First-principles data

Crystal; System; Theory; Ge-Ge Wiberg bond order (bond to the leaving group); Intrinsic atomic orbital charge on the central Ge [e]; Intrinsic atomic orbital charge on the leaving Ge [e]
second transition state in the aqueous oxidation of the Ge-Ge bond of Ge(OH)3-GeH3 (a cluster model of germanium) by peracetic acid with HF; "3 further explicit waters, etchant at 1 mol/L, its parts already together, multistep oxidation; at this point: 3 H transfers"; ωB97M-V/SMD//B3LYP-D4; 0.90; 1.38; 0.27